{"compound": "beta-Cr2N", "space_group": "P-31m", "system": "-2.4% uniaxial strain along [0001]", "method": "PBEsol", "N(E) within ~0.2 eV of EF [states/eV per atom]": 0.980, "strain energy per atom [meV atom⁻¹]": 4.399, "uniaxial normal stress (compression negative) [GPa]": -6.478}
{"compound": "β1-Cu3Al", "space_group": "Fm-3m", "system": "-1.5% biaxial strain in the (110) plane", "method": "r2SCAN", "N(E) within ~0.2 eV of EF [states/eV per atom]": 0.251, "mean magnitude of the group velocity on the Fermi surface [10⁵ m/s]": 12.31, "strain energy per atom [meV atom⁻¹]": 5.756, "mean in-plane stress σ∥ (positive = tensile) [GPa]": -4.939}